Simulation summary

At the r²SCAN+rVV10 level, the reaction Y-O + NH3 → Y-NH2 + H-O of one molecule with one Y-O bond in amorphous-phase Y<sub>2</sub>Si<sub>2</sub>O<sub>7</sub> (typical Y–O bond of 2.3 Å, with 7 O around the attacked Y and 1 Si plus 3 Y on the leaving O, at angles of 98°, 105° and 129° to the bond, after reaction) (remark: a learned potential made the glass; other bonds change too; the attacked bond doesn't fully break) shows a Bader atomic charge Q of the attacked yttrium centre of 2.26 e, a Bader effective charge of the departing O atom of -1.51 e, a Bader charge of the molecule-derived N of -1.45 e and a partial charge (Bader) on the transferred H of 0.65 e. At the r²SCAN+rVV10 level, the reaction Y-O + H2 → Y-H + H-O of one molecule with one Y-O bond in amorphous-phase Y<sub>2</sub>O<sub>3</sub> (prior to the molecule's arrival, at one 2.29 Å Y–O bond chosen for a low transition state, attacked Y bonded to 6 O, leaving O bonded to 3 Y at 104° and 151° to it) (remark: a learned potential made the glass) shows a Bader atomic charge Q of the attacked yttrium centre of 2.21 e and a Bader effective charge of the departing O atom of -1.44 e.